Computed values

Q: What does PBE0 give for CdZnSnSe₄ (I4̄)?
A: The calculated smallest direct gap is 2.455 eV.

Task: estimate the r2SCAN result for HfAlCN (P3m1).
Answer: calculated smallest direct gap 0.504 eV

Task: estimate the evGW0@r2SCAN result for LiTaS3 (Pnma) (+3% biaxial strain in the (010) plane).
Answer: calculated smallest direct gap 2.152 eV

Q: What does HSE06 give for Sn₄Hg₂S₃Te₃ (Pm) (at 2 gigapascals)?
A: The calculated smallest direct gap is 1.013 eV.

Task: estimate the HSE12s result for cinnabar cadmium(II) telluride (P3₁21) (+3.6% [112̄0]/[0001] shear strain).
Answer: calculated smallest direct gap 1.122 eV and median energy of the optical transitions 4.312 eV
As measured, unstrained CdTe (F-43m) has a band gap of 1.5 eV (bulk).

Q: What does r2SCAN+D4 give for CClF₃ (R-13) (Cmc2₁)?
A: The calculated smallest direct gap is 7.475 eV.

Q: What does HSE06 give for Ge3SeTe2 (Pmmn) (+2.4% uniaxial strain along [100], other dimensions held)?
A: The calculated smallest direct gap is 0.760 eV.

Task: estimate the GW (G₀W₀@r2SCAN) result for C4H10F4PbS2 (P21/c).
Answer: calculated smallest direct gap 5.157 eV

Q: What does M06-SX give for Fr₂NiH₄ (I4/mmm) (constrained to the Fr₂PtH₄ lattice)?
A: The calculated smallest direct gap is 2.921 eV.

Q: What does HSE06+D3(BJ) give for Zn₂Sc₂S₂Se₃ (P3̄m1)?
A: The calculated smallest direct gap is 1.531 eV and the hole mass (harmonic mean over directions) is 0.659 m_e.

Q: What does LDA give for Pb4Zn2Se3Te3 (C2/m) (at 1.5 GPa)?
A: The calculated smallest direct gap is 0.676 eV.

Task: estimate the rSCAN result for TlInCl6 (C2) (-3.6% biaxial strain in the (001) plane).
Answer: calculated smallest direct gap 3.143 eV